DFT results

1. Ga₂HgS₂ (P3m1): r²SCAN+rVV10 net magnetic moment μ 0.00 Bohr magnetons per atom
2. Cr₂N (Pnnm): DFT (r2SCAN) bulk modulus B0 134 GPa; vs experiment: Cr2N (P-31m): bulk modulus 275 GPa
3. CdHg₂S₂Se (Cmc2₁): r²SCAN+rVV10 shear modulus 14 GPa, elastic modulus (E) 38 GPa
4. Mg₃MnO₂₀Ru₃Sb₃ (Cmm2): DFT (r2SCAN) net magnetic moment μ 0.07 Bohr magnetons per atom
5. CsPbVSe4 (P21/c): r²SCAN+rVV10 volume per atom 32.3 A^3/atom
6. CoCu₆Pd (Fm-3m), (100) surface: DFT (r2SCAN) surface energy per unit area 1.74 J/m^2
7. AsAuGeHgSr₂ (Pmma): r²SCAN+rVV10 net magnetic moment μ 0.00 Bohr magnetons per atom
8. trigonal FeO₄P, start: r²SCAN: DFT (r²SCAN) band gap of the r2SCAN starting point for G0W0 2.35 eV